crystal & system & theory & remark & IR band intensity per simulation cell (electric field along the surface normal) [km/mol] \\
\hline
hydroxylated monoclinic HfO$_{2}$($\bar{1}$11) slab carrying 2.3 bridging and 2.3 terminal OH groups per square nanometer & band of the O-H stretch of hydrogen-bonded OH bonded to two Hf (the higher in wavenumber of 2 such; one mode per cell) at the reacting site after the step O-H* + Si2Cl6 → O-Si(SiCl3)Cl2* + HCl (SiCl3 = trichlorosilyl), in-plane cell area of 1.3 nm² & DFT-PBEsol & not checked against measurements; the product may have lower forms & 61 \\